Simulation summary

compound, case, functional, remark, result
reaction [MoO2F3(H2O)]⁻ + HF ⇌ [MoOF4(OH)]⁻ + H2O in aqueous solution, -, DLPNO-CCSD(T)/CBS//B3LYP-D4 plus ωB97M-V/SMD solvation with no outer waters, "not checked against measurements, and ωB97M-V/SMD's mean absolute error on binding constants is 8.1 log units", log10 of the equilibrium constant at 25 °C -7.8
a-Si3N4 with an areal density of 4.3 per nm² for NH2 and 4.3 per nm² for NH, "reaction N-H* + MoO2Cl2 → N-MoO2Cl* + HCl at a full inhibitor layer of CF3C2H4SH (bound by CF3C2H4SH + NH2* → C3H4SF3* + NH3; 3.4 per nm²), 1.16 nm² cell", optB88-vdW//r2SCAN+rVV10, not checked against measurements; an unconfirmed saddle; its edge-sharing tetrahedra may be unusually reactive; one patch of a glass that a learned potential made; the slab has a lower form, transition-state energy (relative to the separated reactants) 0.87 eV; activation barrier (from the adsorbed state) 1.52 eV
organosilicate glass (SiCOH) with CH3/Si = 2/3 (Si27C18O45H54 model), "one He atom, at one cell's lowest site, centred 2.96 Å from the nearest atom of the undisturbed glass, closest contact He to O 2.98 Å, at rest", r2SCAN+rVV10, the glass is a bond-switching model, Bader charge of He -0.01 e; largest displacement of an atom of the glass 0.02 Å; strain energy of the glass 0.00 eV
low-density a-InGaZnO4 (ρ = 4.75 g/cm³), "Zn atom (bonded to 4 O; 3.51 Å from the defect) at interstitial H (charge -1; as H on metal; nearest metals Ga at 1.6 Å, Ga at 3.3 Å, Zn at 3.5 Å, Zn at 3.5 Å and Ga at 3.6 Å)", DFT (r2SCAN), "not checked against measurements; a learned potential made the glass; usually not the lowest form at this charge; includes a lasting rearrangement of the glass; without the cell's charged background, about 0.2 eV higher per unit of positive charge; with the core hole its sign may differ", initial-state Zn 1s binding-energy shift (relative to its element's mean in the defect-free film) -0.36 eV; initial-state Zn 1s binding-energy shift (relative to the same atom without the defect) -0.18 eV